Calculated properties

r2SCAN with spin-orbit coupling gives BiBr3 in R-3 a spin splitting at the valence edge in r2SCAN of 0.000 meV, a Rashba coefficient of the valence edge in r2SCAN of 0.00 eV Å, a spin splitting at the conduction edge in r2SCAN of 0.000 meV, a Rashba coefficient of the conduction edge in r2SCAN of 0.00 eV Å and a valley splitting of the valence edge in r2SCAN of 0.000 meV.